Computed values

Within GGA-PBEsol, CrIr5 (Cmmm) (spins up-up-down) is found to have an energy relative to the ferromagnetically initialized state of 53.03 meV per Cr atom. CrRh₂Se₄ (C2/m) (two-up, one-down spin sequence) was studied in DFT-LDA (remark: doubtful), where its energy relative to the ferromagnetically initialized state equals -43.02 meV per Cr atom. CrPd₆Zn (P4/mmm) (two-up, one-down spin sequence) was studied in GGA-PBEsol (remark: doubtful), where its energy relative to the ferromagnetically initialized state equals -29.38 meV per Cr atom. C₂CaCoCr (I-4m2) (two-up, one-down spin sequence) was studied in DFT-LDA (remark: doubtful: it includes the strain energy of another functional's geometry), where its energy relative to the ferromagnetically initialized state equals 0.229 meV per Cr atom.